PET-OMat-S (machine-learned potential) run on Ti2CrIr2NiIn2 [P-4m2] finished: minimum optical phonon frequency ω_min at the Γ point (imaginary modes negative) = 43.91 cm-1
HSE06 hybrid DFT run on LuYAsSb [R3m] finished: minimum optical phonon frequency ω_min at the Γ point (imaginary modes negative) = 102.3 cm-1
SevenNet-l3i5 (machine-learned potential) run on Zr4C2AsO [No. 166] finished: minimum optical phonon frequency ω_min at the Γ point (imaginary modes negative) = 61.83 cm-1
PET-MAD-S 1.6 (machine-learned potential) run on CaTl2Po4 [No. 139] finished: minimum optical phonon frequency ω_min at the Γ point (imaginary modes negative) = -28.92 cm-1
GGA-PBEsol run on AgF2H [No. 166], at 8 GPa finished: minimum optical phonon frequency ω_min at the Γ point (imaginary modes negative) = 48.69 cm-1, average high-frequency dielectric constant = 3.573, directionally averaged long-wavelength refractive index = 1.890
MACE-MPA-0 (machine-learned potential) run on MgSc2HfO [P4/mmm] finished: minimum optical phonon frequency ω_min at the Γ point (imaginary modes negative) = 137.7 cm-1
SG4 run on ScInPo2 [No. 164] finished: minimum optical phonon frequency ω_min at the Γ point (imaginary modes negative) = 55.76 cm-1
PET-MAD-S 1.6 (machine-learned potential) run on Cs2SiCl5Br [No. 107] finished: minimum optical phonon frequency ω_min at the Γ point (imaginary modes negative) = 57.80 cm-1
optB88-vdW run on GeCO4 [No. 82] finished: minimum optical phonon frequency ω_min at the Γ point (imaginary modes negative) = 200.6 cm-1, optical absorption threshold at 10 per micron = 5.072 eV, reflectance at 589 nm = 9.294 %, 589 nm refractive index = 1.877, absorption index k at 589 nm = 0.000, 193 nm refractive index = 1.675
GGA-PBEsol run on FrK2NbO4 [No. 121] finished: minimum optical phonon frequency ω_min at the Γ point (imaginary modes negative) = 51.03 cm-1, average high-frequency dielectric constant = 2.963, directionally averaged long-wavelength refractive index = 1.721, optical birefringence (extraordinary minus ordinary) = -0.009
PET-OMat-S (machine-learned potential) run on CdTiN2 [No. 33] finished: minimum optical phonon frequency ω_min at the Γ point (imaginary modes negative) = 77.95 cm-1
GGA-PBEsol run on Mg4La4BiAs3O2 [No. 38] finished: minimum optical phonon frequency ω_min at the Γ point (imaginary modes negative) = 69.28 cm-1